{"formula": "w-aluminum nitride", "case": "Ge_{Al}–C_{N} complex, charge -1, spin 1/2, about Cs symmetry, nucleus: Al with 4 N at 1.85 to 1.91 Å, 3.16 Å from the atom with the most spin, mean of 2 alike", "xc": "r2SCAN on HSE06 geometries", "remark": "this charge is never the stable one; rough, as it's sensitive to the k-mesh; the isotropic part lacks core polarization", "isotropic ²⁷Al hyperfine coupling a [MHz]": 11.1, "axial ²⁷Al hyperfine coupling b (A∥ = a + 2b) [MHz]": 1.19}
{"formula": "alpha-Al2O3", "sg": "R-3c", "case": "Ga on Al's site next to interstitial H, charge 0, spin 1/2, about C3 symmetry, nucleus: Al with 6 O at 1.85 to 1.99 Å, 2.79 Å from the atom with the most spin, mean of 6 alike", "xc": "DD-PBE0 on HSE06 geometries", "remark": "this charge is never the stable one; the isotropic part lacks core polarization", "isotropic ²⁷Al hyperfine coupling a [MHz]": -2.94, "axial ²⁷Al hyperfine coupling b (A∥ = a + 2b) [MHz]": 0.66}